Calculated properties

With r2SCAN+rVV10//rev-vdW-DF2, we obtain for CHC overlayer on Ir(211) (slab area 1.09 × 10⁻¹⁴ cm² per cell) (remark: at best metastable in rev-vdW-DF2) an E_f per adsorbate at 10.1 nm⁻² (average, referenced to CH4(g) and H2(g)) of 3.12 eV.